First-principles data

[MS2] intermetallic ScPdCuNi3 (R3m, rhombohedral): calculated electronic band gap = 0.00 eV